DFT results

crystal	space group	system	theory	change in total magnetic moment of the cell on adding one He atom [μB]
CaTi2Nb4N10	Cm	interstitial He	r²SCAN	0.00